First-principles data

| Crystal | Case | Functional | Remark | Result |
|---|---|---|---|---|
| IrO(CH2CHCH2)* → Ir(CH2CHCH2)* + O* on Ir(100) | - | harmonic transition-state theory on rev-vdW-DF2 | this method missed its lab check on barriers | log10 of the forward rate constant in s⁻¹ (200 °C) 5.1; log10 of the forward rate constant in s⁻¹ (300 °C) 6.5; log10 of the forward rate constant in s⁻¹ (400 °C) 7.5; log10 of the backward rate constant in s⁻¹ (300 °C, per site at unit coverages) 5.9 |
| reaction Rh(hfac)(CO)2* + H* → Rh(CO)2* + Hhfac* on Rh(211) | Hhfac: hexafluoroacetylacetone (enol), hfac: hexafluoroacetylacetonate | harmonic transition-state theory on r²SCAN+rVV10//rev-vdW-DF2 | the same calculation in rev-vdW-DF2 missed its lab check on barriers; only an estimate, as no saddle converged; the slab's lower magnetic state isn't used | log10 of the forward rate constant in s⁻¹ (200 °C, per site at unit coverages) 3.0; log10 of the forward rate constant in s⁻¹ (300 °C, per site at unit coverages) 4.7; log10 of the forward rate constant in s⁻¹ (400 °C, per site at unit coverages) 6.0; log10 of the backward rate constant in s⁻¹ (300 °C, per site at unit coverages) 4.0 |
| elementary step RuCl2(CO)3* → RuCl(CO)3* + Cl* on NH-covered Ru(0001) with 7.9 preadsorbed NH per nm² | surface cell area 1.02 nm² | harmonic transition-state theory on rev-vdW-DF2 | this method missed its lab check on clean surfaces' barriers; the layer rearranges into a higher form than its reference, and a lower one may exist; the barrier may be too high, as the path starts above the reactants' lowest state; may be too fast, as any rise to the separated fragments isn't counted | log10 of the forward rate constant in s⁻¹ (200 °C) 5.5; log10 of the forward rate constant in s⁻¹ (300 °C) 6.8; log10 of the forward rate constant in s⁻¹ (400 °C) 7.8 |
| Ni(TMEDA)Cl2* + AlCl3* → Ni(TMEDA)Cl* + AlCl4* on Al-terminated NiAl(100) | tmeda: tetramethylethylenediamine | harmonic transition-state theory on r²SCAN+rVV10//rev-vdW-DF2 | the same calculation in rev-vdW-DF2 missed its lab check on barriers | log10 of the forward rate constant in s⁻¹ (200 °C, per site at unit coverages) 9.5; log10 of the forward rate constant in s⁻¹ (300 °C, per site at unit coverages) 10.0; log10 of the forward rate constant in s⁻¹ (400 °C, per site at unit coverages) 10.4; log10 of the backward rate constant in s⁻¹ (300 °C, per site at unit coverages) 11.7 |
| the reaction MoCl4* + SiI3* → MoCl3* + SiClI3* on Mo/Si-terminated tetragonal MoSi2(110) | - | harmonic transition-state theory on optB88-vdW//rev-vdW-DF2 | the same calculation in rev-vdW-DF2 missed its lab check on barriers | log10 of the forward rate constant in s⁻¹ (200 °C, per site at unit coverages) 0.4; log10 of the forward rate constant in s⁻¹ (300 °C, per site at unit coverages) 2.7; log10 of the forward rate constant in s⁻¹ (400 °C, per site at unit coverages) 4.3; log10 of the backward rate constant in s⁻¹ (300 °C, per site at unit coverages) 9.3 |
| the reaction Hf(NH2)Cp2Cl2* → HfCp2(NH)Cl2* + H* on Hf/N-terminated HfN(100) | - | harmonic transition-state theory on optB88-vdW//rev-vdW-DF2 | the same calculation in rev-vdW-DF2 missed its lab check on barriers; an adsorbate's ring lies on the surface, and has nearly left its metal | log10 of the forward rate constant in s⁻¹ (200 °C) 3.7; log10 of the forward rate constant in s⁻¹ (300 °C) 5.2; log10 of the forward rate constant in s⁻¹ (400 °C) 6.3 |
| the reaction tmm* → CH2C(CH)CH2* + H* on Al/Cu-terminated η2-CuAl(001) (axes b < c < a) | tmm: trimethylenemethane | harmonic transition-state theory on rev-vdW-DF2 | this method missed its lab check on barriers | log10 of the forward rate constant in s⁻¹ (200 °C) -5.2; log10 of the forward rate constant in s⁻¹ (300 °C) -2.0; log10 of the forward rate constant in s⁻¹ (400 °C) 0.3; log10 of the backward rate constant in s⁻¹ (300 °C, per site at unit coverages) 4.6 |
| reaction Co(acac)* → Co(CH3C(O)CC(CH3)O)* + H* on Co/Si-terminated CoSi2(110) | acac: acetylacetonate | harmonic transition-state theory on optB88-vdW//rev-vdW-DF2 | the same calculation in rev-vdW-DF2 missed its lab check on barriers; the surface itself rearranges; DFT didn't follow the whole path | log10 of the forward rate constant in s⁻¹ (200 °C) 6.1; log10 of the forward rate constant in s⁻¹ (300 °C) 7.4; log10 of the forward rate constant in s⁻¹ (400 °C) 8.2; log10 of the backward rate constant in s⁻¹ (300 °C, per site at unit coverages) 6.1 |
| Cl loss from Si2Cl6* to give SiCl2SiCl3* and Cl* on the Si-terminated (110) facet of Mo3Si already carrying 14.8 F adatoms per nm² | surface cell area 1.35 nm² | harmonic transition-state theory on optB88-vdW//rev-vdW-DF2 | the same calculation in rev-vdW-DF2 missed its lab check on clean surfaces' barriers; the surface itself rearranges; the layer rearranges into a lower form than its reference; the layer has a lower arrangement that the search missed; counts from the reactant's rearranged layer; the top may be too high, as its layer is in a higher form than the reactant's; may include a further rebuilding of the surface; a lower path may have been missed; may be too fast, as any rise to the separated fragments isn't counted | log10 of the forward rate constant in s⁻¹ (200 °C) -14.7; log10 of the forward rate constant in s⁻¹ (300 °C) -10.1; log10 of the forward rate constant in s⁻¹ (400 °C) -6.9 |
| MoO2Br2(a) → MoOBr2(a) + O(a) on the Mo(110) surface with a preadsorbed aluminum density of 14.3 atoms/nm² | surface cell area 1.12 nm² | harmonic transition-state theory on rev-vdW-DF2 | this method missed its lab check on clean surfaces' barriers; an adsorbed state may be short-lived; it may split as it lands; the barrier may be far too high, as the top wasn't joined to the reactant; no saddle, as the path falls straight to the products; may be too fast, as any rise to the separated fragments isn't counted | log10 of the forward rate constant in s⁻¹ (200 °C) 9.0; log10 of the forward rate constant in s⁻¹ (300 °C) 9.6; log10 of the forward rate constant in s⁻¹ (400 °C) 10.1 |
| reaction Co(acac)2* → Co(CH3C(O)CHC(CH2)O)(acac)* + H* on Co/Si-terminated CoSi(100) precovered with 6.4 Cl per nm² | 1.56 nm² cell, acac: acetylacetonate | harmonic transition-state theory on rev-vdW-DF2 | this method missed its lab check on clean surfaces' barriers; may be too fast, as any rise to the separated fragments isn't counted | log10 of the forward rate constant in s⁻¹ (200 °C) -3.6; log10 of the forward rate constant in s⁻¹ (300 °C) -1.0; log10 of the forward rate constant in s⁻¹ (400 °C) 0.9 |
| H loss from SiH3CH3* to give SiH2CH3* and H* on the Si-terminated (111) facet of NiSi2 already carrying 9.5 Cl adatoms per nm² | surface cell area 1.15 nm² | harmonic transition-state theory on RPBE//rev-vdW-DF2 | the surface itself rearranges; the layer rearranges into a higher form than its reference, and a lower one may exist; the reactant is unbound in this method, so this means little | log10 of the forward rate constant in s⁻¹ (200 °C) -16.6; log10 of the forward rate constant in s⁻¹ (300 °C) -11.8; log10 of the forward rate constant in s⁻¹ (400 °C) -8.4 |